DFT results

HSE predicts that LiAgAlInS4 (space group No. 82) (+0.75% shear, axes [001] and [100]) has a mean distance to the closest neighbouring atom of 2.348 Å, a shortest Li–neighbor distance in the first coordination shell of 2.437 Å and a maximum first-shell bond length around lithium of 2.444 Å.

r²SCAN predicts that MgCdRh8Zn4Sn2 (space group I4/mmm) (on the lattice of MgCdRh8Zn4Ge2) has a mean distance to the closest neighbouring atom of 2.610 Å and a ⟨d⟩ from the Sn site to its 8 NNs of 2.616 Å.

HSE06+D3 gives C7H4Br2O (space group P21) (on the lattice of C7H4Cl2O) a mean distance to the closest neighbouring atom of 1.273 Å and a mean first-shell distance ⟨R⟩ for the Br site of 1.874 Å.

r²SCAN gives Ba3As2S8 (space group No. 164) (under biaxial strain of +1.5% in the (0001) plane, other dimensions fixed) a mean distance to the closest neighbouring atom of 2.384 Å, a shortest Ba–neighbor distance in the first coordination shell of 3.048 Å and a maximum first-shell bond length around barium of 3.650 Å.

r²SCAN gives In2Al2NAs3 (space group No. 38) (+4.5% shear, axes [100] and [001]) a mean distance to the closest neighbouring atom of 2.254 Å, a shortest As–neighbor distance in the first coordination shell of 2.435 Å and a maximum first-shell bond length around arsenic of 2.668 Å.

r2SCAN+D3(BJ) predicts that MgSc2S4 (space group No. 166) (+1.8% shear, axes [11-20] and [1-100]) has a mean distance to the closest neighbouring atom of 2.418 Å, a shortest S–neighbor distance in the first coordination shell of 2.341 Å and a maximum first-shell bond length around sulfur of 2.471 Å.

GGA-PBEsol gives CoNi3Cu2 (space group No. 156) (+2.4% axial strain along [11-20] at fixed cross-section) a mean distance to the closest neighbouring atom of 2.454 Å, a shortest Co–neighbor distance in the first coordination shell of 2.433 Å and a maximum first-shell bond length around cobalt of 2.525 Å.

HSE predicts that InCuTiCl6 (space group No. 149) (under biaxial strain of +1.5% in the (0001) plane, other dimensions fixed) has a mean distance to the closest neighbouring atom of 2.474 Å, a shortest Cu–neighbor distance in the first coordination shell of 2.574 Å and a maximum first-shell bond length around copper of 2.574 Å.

HSE predicts that β-FeSi2 (under biaxial strain of +3% in the (100) plane, other dimensions fixed) has a mean distance to the closest neighbouring atom of 2.345 Å, a shortest Si–neighbor distance in the first coordination shell of 2.343 Å and a maximum first-shell bond length around silicon of 2.653 Å.

rev-vdW-DF2 predicts that VSnSe4 (space group No. 12) (lattice fixed to that of VPtSe4) has a mean distance to the closest neighbouring atom of 2.513 Å and a ⟨d⟩ from the Sn site to its 6 NNs of 2.685 Å.

GGA-PBEsol predicts that NiCu2In3 (space group P3m1) (on the lattice of NiAg2In3) has a mean distance to the closest neighbouring atom of 2.662 Å and a ⟨d⟩ from the Cu site to its 12 NNs of 2.935 Å.

GGA-PBEsol gives Ti2Fe3Al (space group No. 123) (lattice fixed to that of V2Fe3Al) a mean distance to the closest neighbouring atom of 2.440 Å and a ⟨d⟩ from the Ti site to its 8 NNs of 2.453 Å.

r²SCAN predicts that MgAuAs (space group No. 194) (lattice fixed to that of MgAuP) has a mean distance to the closest neighbouring atom of 2.608 Å and a ⟨d⟩ from the As site to its 3 NNs of 2.406 Å.

r²SCAN predicts that Cd4SnSe2Te3 (space group No. 160) (lattice fixed to that of Pb4SnSe2Te3) has a mean distance to the closest neighbouring atom of 2.801 Å and a ⟨d⟩ from the Cd site to its 6 NNs of 3.237 Å.

r²SCAN predicts that MgHg2Zn2Se5 (space group R3m) (on the lattice of CdHg2Zn2Se5) has a mean distance to the closest neighbouring atom of 2.554 Å and a ⟨d⟩ from the Mg site to its 4 NNs of 2.579 Å.

GGA-PBEsol gives MnIr3 (space group No. 139) (120° magnetic spiral) a mean distance to the closest neighbouring atom of 2.669 Å.

r²SCAN gives TiNi5Cu2 (space group No. 139) (under biaxial strain of +1.6% in the (001) plane, other dimensions fixed) a mean distance to the closest neighbouring atom of 2.505 Å, a shortest Ti–neighbor distance in the first coordination shell of 2.521 Å and a maximum first-shell bond length around titanium of 2.584 Å.

r²SCAN predicts that rutile VO2 (+1.5% shear, axes [110] and [001]) has a mean distance to the closest neighbouring atom of 1.909 Å, a shortest O–neighbor distance in the first coordination shell of 1.905 Å and a maximum first-shell bond length around oxygen of 1.929 Å.

GGA-PBEsol gives VNiSi3 (space group No. 10) (lattice fixed to that of HfNiSi3) a mean distance to the closest neighbouring atom of 2.275 Å and a ⟨d⟩ from the V site to its 14 NNs of 2.944 Å.

HSE06+D3 predicts that Ga5Al3Se5S3 (space group No. 156) (+1.5% axial strain along [1-100] at fixed cross-section) has a mean distance to the closest neighbouring atom of 2.407 Å, a shortest Ga–neighbor distance in the first coordination shell of 2.361 Å and a maximum first-shell bond length around gallium of 2.497 Å.

GGA-PBEsol gives Mn4Ru3Al (space group No. 71) (lattice fixed to that of Mn4Fe3Al) a mean distance to the closest neighbouring atom of 2.377 Å and a ⟨d⟩ from the Ru site to its 14 NNs of 2.593 Å.

r2SCAN+D3(BJ) predicts that 6R-TaSe2 (space group R3m) (+1% biaxial strain in the (0001) plane, other dimensions held) has a mean distance to the closest neighbouring atom of 2.598 Å, a shortest Se–neighbor distance in the first coordination shell of 2.593 Å and a maximum first-shell bond length around selenium of 2.604 Å.

r2SCAN+rVV10 gives In4SeS2 (space group No. 166) (lattice fixed to that of Bi4SeS2) a mean distance to the closest neighbouring atom of 2.931 Å and a mean first-shell distance ⟨R⟩ for the In site of 2.935 Å.

r2SCAN+D3(BJ) gives ZrMo3S8 (space group No. 44) (under biaxial strain of +2% in the (010) plane, other dimensions fixed) a mean distance to the closest neighbouring atom of 2.441 Å, a shortest S–neighbor distance in the first coordination shell of 2.424 Å and a maximum first-shell bond length around sulfur of 2.596 Å.